In<sub>2</sub>AlGaSe<sub>6</sub> [#1], 8 GPa by r²SCAN+D3(BJ)-ATM → theoretical band-gap energy 1.57 eV
Rh<sub>2</sub>CuAl<sub>5</sub> [#6] by MACE-MPA-0 (machine-learned potential) → atomic volume 14.2 A^3/atom
CsMgH<sub>2</sub>F [#123] by PET-MAD-S 1.6+D3(BJ) (machine-learned potential) → compression modulus 46 GPa
In<sub>5</sub>AlP<sub>5</sub>As [#156] by PET-OMAD-S (machine-learned potential) → κ<sub>l</sub>,avg (300 K) 19.74 W/m-K, in-plane (⊥ c) lattice thermal conductivity at 300 K 22.07 W/m-K, c-axis lattice thermal conductivity at 300 K 15.08 W/m-K, average κ<sub>L</sub> at 300 K (isotopically pure) 19.80 W/m-K
VW<sub>2</sub> [#139] by r²SCAN+SOC → mean density of states in a window of roughly ±0.2 eV centred on E<sub>F</sub> 0.452 states/eV per atom, Fermi velocity averaged over the Fermi surface 6.485 10⁵ m/s
SnGeO<sub>4</sub> [#65] by DFT-HSE06 → min. optical phonon freq. at Γ (imag. as negative) 142.0 cm^-1
Sc<sub>4</sub>Ga<sub>2</sub>CN [#164] by DFT-r2SCAN → atomic volume 16.4 A^3/atom
MnFe2Si [Fm-3m], +1.2% shear strain between [110] and [001] by DFT-HSE06 (remark: doubtful: the cells may be in different spin or electronic states, so their differences needn't come from the stated change) → min. optical phonon freq. at Γ (imag. as negative) -516.0 cm^-1
CuAl<sub>2</sub>Se<sub>3</sub>Cl [#8] by DFT-r2SCAN → min. optical phonon freq. at Γ (imag. as negative) 57.40 cm^-1, relative permittivity ε<sub>r</sub> (electronic contribution, averaged over directions) 5.139, isotropically averaged refractive index n(λ → ∞) 2.267
PdNiAuSn [I-4m2] by DFT-PBEsol → orientationally averaged ρλ figure of merit 8.149 10⁻¹⁶ Ω m², product of resistivity and electron mean free path in the ab plane 8.393 10⁻¹⁶ Ω m², ρ × λ parallel to the c axis 7.701 10⁻¹⁶ Ω m², ν (Hill average) 0.437, polycrystalline longitudinal sound velocity 3.918 km s⁻¹, transverse elastic wave velocity in the polycrystal 1.309 km s⁻¹
ZrTeH<sub>2</sub> [#166] by r²SCAN+rVV10 → density 6.140 g/cm3, average nearest-neighbour interatomic distance 2.293 Å, lattice constant a 3.605 Å, cell length c 31.84 Å, mean bond length between the Zr site and its 7 nearest neighbours 2.172 Å
Pb<sub>5</sub>SeTe<sub>4</sub> [#160] by DFT-HSE06 → theoretical band-gap energy 0.98 eV
Li3H2F [Immm] by DFT-r2SCAN → min. optical phonon freq. at Γ (imag. as negative) 280.2 cm^-1, relative permittivity ε<sub>r</sub> (electronic contribution, averaged over directions) 2.865, isotropically averaged refractive index n(λ → ∞) 1.693
rhombohedral KNbO<sub>3</sub> [#160], +1% uniaxial deformation along [1-100] by HSE06+BSE → refractive index n at 589 nm with electron-hole interaction 2.363 [measured: unstrained KNbO3 (Amm2): refractive index 2.3]
CsKNaSb [#164] by DFT-PBEsol → theoretical band-gap energy 0.51 eV
MgIr2Sn2 [P-3m1] by vdW-DF-cx → E<sub>form</sub> -0.33 eV per atom
Sn<sub>2</sub>Ge<sub>7</sub>Si [#1] by DFT-HSE06 → m<sub>h</sub>* (harmonic average over directions) 0.073 m₀, maximum zone-centre vibrational frequency of the computational cell 381.8 cm^-1, energy of mixing ΔE<sub>mix</sub> (reference states: Ge<sub>9</sub>Si and Sn<sub>9</sub>Si, both in space group I-4) 23.80 meV/atom
TlGaSSe [C2/m], -3% uniaxial strain along [100] by rVV10 → E(ε) − E(0) 2.506 meV/atom, uniaxial normal stress (compression negative) -0.967 GPa
beta-Co2As2O7 [C2/m], at 10 GPa by PBEsol+U+SOC → magnetization M 0.54 Bohr magnetons per atom
Y2GaAl [Fm-3m] by DFT-r2SCAN → atomic volume 23.1 A^3/atom
NbNi<sub>2</sub>Zn<sub>3</sub> [#123] by DFT-r2SCAN → atomic volume 13.0 A^3/atom
TiTaGaAl [#47] by MACE-MPA-0 (machine-learned potential) → atomic volume 16.0 A^3/atom
TaRuAs [#216] by DFT (LDA) → E<sub>form</sub> -0.42 eV per atom
Rb<sub>2</sub>NaCdF<sub>6</sub> [#225] by PET-MAD-S 1.6 (machine-learned potential) (remark: without LO-TO splitting) → highest-frequency Γ mode without LO–TO splitting 455 cm^-1